With r²SCAN, we obtain for Cu substituting for Ti at the Σ5 (310)[001] symmetric tilt boundary in rocksalt TiN (solute concentration at the boundary of 1 atom/0.57 nm²) (remark: not checked against measurements) an energy of the solute at its most stable segregation site minus that on a substitutional site in bulk TiN of -0.92 eV.